DFT results

Within r2SCAN, CsLa₂LiS₄ in Cmcm is found to have a r2SCAN gap without the coupling of 2.34 eV.